Calculated properties

With r²SCAN+rVV10//rev-vdW-DF2, we obtain for Al(hfac) adsorbed on Rh(211) (hfac: hexafluoroacetylacetonate) (remark: the same calculation in rev-vdW-DF2 missed its lab check; the slab's lower magnetic state isn't used) a formation energy relative to Al(s), H2O(g), CH4(g), HF(g) and H2(g) of 4.94 eV.
Calculations on chain-C6 adsorbed on Al-terminated θ-CuAl2(001) (chain-C6: a chain of bare carbon atoms) with r²SCAN+rVV10//rev-vdW-DF2 (remark: the same calculation in rev-vdW-DF2 missed its lab check) yield a formation energy referenced to gas-phase CH4 and H2 of 11.75 eV.
With HSE06, we obtain for a-Al2O3/a-In3GaZn2O8 interface with a nearby oxygen vacancy (4.2 Å into the amorphous Al2O3 from interface 2, at a site bonded to 3 Al, Fermi level at the VBM of amorphous In3GaZn2O8, against O2 molecules) (remark: one site in one model; not converged with the cell's size; an unsure charge correction; a lower structure may be missing; not checked against measurements) an E^f (q = +2) of -1.50 eV.
Calculations on CH3CCHC(CH2)O* on ScSi(010) (Sc/Si termination, cell with c < a < b) with r²SCAN+rVV10//rev-vdW-DF2 (remark: the same calculation in rev-vdW-DF2 missed its lab check) yield a formation energy referenced to gas-phase CH4, H2O and H2 of 4.32 eV.
Calculations on adsorbed CHCCCHCHC on Ni/Si-terminated NiSi(111) with optB88-vdW//rev-vdW-DF2 (remark: the same calculation in rev-vdW-DF2 missed its lab check) yield a formation energy referenced to gas-phase CH4 and H2 of 7.86 eV.
With HSE06, we obtain for a-HfO2/a-InGa3Zn2O8 interface with a nearby oxygen vacancy (5.0 Å into the amorphous InGa3Zn2O8 from interface 1, at a site bonded to 2 Ga + 1 Zn, Fermi level at the VBM of amorphous InGa3Zn2O8, against O2 molecules) (remark: one site in one model; not checked against measurements) an E^f (q = +1) of 1.18 eV and an E^f (q = 0) of 3.70 eV.
With optB88-vdW//rev-vdW-DF2, we obtain for adsorbed CHOH on Al/Co-terminated CoAl(110) (remark: the same calculation in rev-vdW-DF2 missed its lab check; some starts fell apart, so it may be short-lived) a formation energy referenced to gas-phase CH4, H2O and H2 of 1.25 eV.
With optB88-vdW//rev-vdW-DF2, we obtain for SiClF adspecies on the Si termination of Mo5Si3(110) (remark: the same calculation in rev-vdW-DF2 missed its lab check) a formation energy relative to HF(g), SiH4(g), HCl(g) and H2(g) of -3.09 eV.